Computed values

the reaction cyclo[C(O)CCHCHCHCCHCH]* → CHCHCCHCHCHCCO* on Rh(100) / harmonic transition-state theory on rev-vdW-DF2 (remark: this method missed its lab check on barriers) / decadic logarithm of the forward rate coefficient in s⁻¹ at 200 °C 5.3 / decadic logarithm of the forward rate coefficient in s⁻¹ at 300 °C 6.7 / decadic logarithm of the forward rate coefficient in s⁻¹ at 400 °C 7.7 / 300 °C reverse rate constant, log10(k/s⁻¹) -4.3
reaction Al(C2H5)(EtCp)* → Al(C2H5)* + (EtCp)* on Al-terminated NiAl(100) / harmonic transition-state theory on RPBE//rev-vdW-DF2 (remark: an adsorbate's ring lies on the surface, and has nearly left its metal; no saddle, as the path falls straight to the products) / decadic logarithm of the forward rate coefficient in s⁻¹ at 200 °C 12.8 / decadic logarithm of the forward rate coefficient in s⁻¹ at 300 °C 12.8 / decadic logarithm of the forward rate coefficient in s⁻¹ at 400 °C 12.9
dissociation of adsorbed HCOOH into adsorbed CHOH and O on CH2CHCH2-precovered Ir(111) (2.9 CH2CHCH2 per nm²), slab area 1.03 × 10⁻¹⁴ cm² per cell / harmonic transition-state theory on rev-vdW-DF2 (remark: this method missed its lab check on clean surfaces' barriers) / decadic logarithm of the forward rate coefficient in s⁻¹ at 200 °C 2.0 / decadic logarithm of the forward rate coefficient in s⁻¹ at 300 °C 3.7 / decadic logarithm of the forward rate coefficient in s⁻¹ at 400 °C 4.9 / 300 °C reverse rate constant per site at unit coverages, log10(k/s⁻¹) 6.0
the reaction Al(iPr-amd)(C2H5)* → Al(C2H5)* + iPr-amd* on Al-terminated Ni2Al3(10-11), iPr-amd: N,N'-diisopropylacetamidinate / harmonic transition-state theory on RPBE//rev-vdW-DF2 / decadic logarithm of the forward rate coefficient in s⁻¹ at 200 °C 6.0 / decadic logarithm of the forward rate coefficient in s⁻¹ at 300 °C 7.5 / decadic logarithm of the forward rate coefficient in s⁻¹ at 400 °C 8.6 / 300 °C reverse rate constant per site at unit coverages, log10(k/s⁻¹) -1.7
reaction Al(CH3CH(CH2)CH3)(Cp)* → Al(Cp)* + CH3CH(CH2)CH3* on Al-terminated γ-TiAl(110) / harmonic transition-state theory on r2SCAN+rVV10//rev-vdW-DF2 (remark: the same calculation in rev-vdW-DF2 missed its lab check on barriers; no saddle, as the path falls straight to the products; the slab's lower magnetic state isn't used) / decadic logarithm of the forward rate coefficient in s⁻¹ at 200 °C 10.8 / decadic logarithm of the forward rate coefficient in s⁻¹ at 300 °C 11.1 / decadic logarithm of the forward rate coefficient in s⁻¹ at 400 °C 11.2 / 300 °C reverse rate constant per site at unit coverages, log10(k/s⁻¹) 9.8
elementary step SiI2CH3* → SiICH3* + I* over the silicon-terminated (021) facet of C49-phase TiSi2 (axis convention a < c < b) / harmonic transition-state theory on r2SCAN+rVV10//rev-vdW-DF2 (remark: the same calculation in rev-vdW-DF2 missed its lab check on barriers; the surface itself rearranges) / decadic logarithm of the forward rate coefficient in s⁻¹ at 200 °C 10.0 / decadic logarithm of the forward rate coefficient in s⁻¹ at 300 °C 10.5 / decadic logarithm of the forward rate coefficient in s⁻¹ at 400 °C 10.8 / 300 °C reverse rate constant per site at unit coverages, log10(k/s⁻¹) 2.7
CH3CH2CHC(ads) → CH3CHCHC(ads) + H(ads) on RuAl(110) with mixed Al/Ru termination / harmonic transition-state theory on r2SCAN+rVV10//rev-vdW-DF2 (remark: the same calculation in rev-vdW-DF2 missed its lab check on barriers; the slab's lower magnetic state isn't used) / decadic logarithm of the forward rate coefficient in s⁻¹ at 200 °C 7.2 / decadic logarithm of the forward rate coefficient in s⁻¹ at 300 °C 8.0 / decadic logarithm of the forward rate coefficient in s⁻¹ at 400 °C 8.7 / 300 °C reverse rate constant per site at unit coverages, log10(k/s⁻¹) 3.5
the reaction MoO2(acac)2* → MoO2(acac)* + acac* on Mo(110) precovered with 5.7 CH3 per nm², 1.75 nm² cell, acac: acetylacetonate / harmonic transition-state theory on r2SCAN+rVV10//rev-vdW-DF2 (remark: the same calculation in rev-vdW-DF2 missed its lab check on clean surfaces' barriers; only an estimate, as no saddle converged; may be too fast, as any rise to the separated fragments isn't counted) / decadic logarithm of the forward rate coefficient in s⁻¹ at 200 °C -3.8 / decadic logarithm of the forward rate coefficient in s⁻¹ at 300 °C -0.7 / decadic logarithm of the forward rate coefficient in s⁻¹ at 400 °C 1.4 / log10(reaction probability per collision from the gas) at 300 °C, site blocking by the layer ignored 0.0